[PET-OMAD-S (machine-learned potential)] scandium tantalum oxide ScTaO₄ [C2/c], at a pressure of 10 GPa: H − H(P-4m2) = -43.72 meV/atom
[DFT-PBEsol] tetragonal YNbO4 [I41/a], at 5 GPa: H − H(P-4m2) = -187.4 meV/atom
[DFT-PBEsol] BiSbO₄ [Pnna], at a pressure of 5 GPa: H − H(P-4m2) = -289.8 meV/atom
[DFT-PBEsol] aluminum tantalum oxide AlTaO₄ [C2/c], at a pressure of 3 GPa: H − H(P-4m2) = -158.3 meV/atom